First-principles data

Calculations on Sn substituting for Hf adjacent to C substituting for O in baddeleyite-type HfO₂ (on the O site with 4 Hf neighbours at a mean 2.20 Å, net spin 2 μB at charge 0 and 1 μB at charge -1, in a metastable form at charge 0) with HSE (remark: one charge is never the lowest (negative U); the host also self-traps holes; such values missed their lab check) yield an emission bandwidth at 0 K for hole capture by a center of charge -1 of 0.49 eV.

With HISS, we obtain for a C-site vacancy adjacent to Si on the C site in 4H-SiC (on the quasi-cubic site of C and the quasi-cubic site of C, net spin 0 μB at charge +2 and 1 μB at charge +1) (remark: such values missed their lab check) a FWHM at 0 K of the luminescence from electron capture by a centre of charge +2 of 0.36 eV and an emission bandwidth at 0 K for hole capture by a center of charge +1 of 0.41 eV.

Calculations on a Ga-site vacancy adjacent to S substituting for O in beta-Ga₂O₃ [C2/m] (on the Ga site with 4 O neighbours at a mean 1.84 Å and the O site with 3 Ga neighbours at a mean 1.87 Å, net spin 1 μB at charge 0 and 0 μB at charge -1) with r²SCAN (remark: the same atoms are lower as another defect; the host also self-traps holes; such values missed their lab check) yield an emission bandwidth at 0 K for hole capture by a center of charge -1 of 0.46 eV.

With r²SCAN, we obtain for Zn on Si's site next to Zn on Si's site in diamond cubic Si [Fd-3m] (net spin 2 μB at charge 0 and 1 μB at charge -1) (remark: the spin is unsure; a lower electronic state was found; such values missed their lab check) a FWHM at 0 K of the luminescence from electron capture by a centre of charge 0 of 0.06 eV and an emission bandwidth at 0 K for hole capture by a center of charge -1 of 0.06 eV.